compound	space group	system	theory	result
monoclinic Mg2S5SeZn4	Cm, No. 8	neutral point defect V_S (site 3 of 5), pure-element reservoirs, 36-atom supercell	GGA-PBEsol	E_f 3.60 eV
orthorhombic NbO5V	Pmn21, No. 31	-	r²SCAN+rVV10	harmonic average of the effective mass of holes over crystal directions 2.102 m0